Calculated properties

Q: What does B2GP-PLYP-D3(BJ)//ωB97X-D3(BJ) give for the gas-phase dissociative ionization e⁻ + GaMe(iPr) → Ga(iPr) + CH3⁺ + 2 e⁻ (remark: not checked against measurements)?
A: The 0 K thermochemical limit for the reaction is 11.19 eV.